formula, case, method, remark, log10 of an upper bound on the total one-step unimolecular decomposition rate in s⁻¹ (200 °C), log10 of an upper bound on the total one-step unimolecular decomposition rate in s⁻¹ (300 °C)
gaseous RuH2(PF3)4, 10 Pa in a N₂ background of 100 Pa, unimolecular rate theory on ωB97M-V//PBE0-D3(BJ), this method missed its lab check on main-group rates, -0.7, 2.8